Calculated properties

HSE gives BaScAgSe3 (P21/m) (+1.6% (001) biaxial strain) a calculated lowest direct bandgap of 1.681 eV.